Cu2CdTiS4 (I-42m) (-2.25% biaxial strain parallel to (110)) was studied in DFT-PBEsol, where its out-of-plane strain ε_⊥ for the (110) orientation equals 2.559 %.

In2PAs (P-4m2) (+1% biaxial strain in the (110) plane) was studied in DFT-PBE, where its out-of-plane strain ε_⊥ for the (110) orientation equals -1.099 %.